Simulation summary

Compound  Space group  System  Theory  Result
NiAs-type AlAs  P63/mmc  Mn substituting for Al, 1 in 18  PBEsol  energy of substitution 0.48 eV
BaSn₂O₃  C2/c  As_O (site 2 of 2), 1 out of 18  HISS  calculated largest Eg near the Fermi energy 0.758 eV; calculated E_gap (HOMO-LUMO) 0.537 eV; total magnetization of the cell 1 Bohr magnetons; maximum site-projected spin moment 0.258 Bohr magnetons
Cs₂NaLiTeSe  I2₁2₁2₁  -  LDA  calculated VBM–CBM gap 2.19 eV
Bi₁₂S₂₃I  Cm  -  LDA  maximum site-projected spin moment 0.307 Bohr magnetons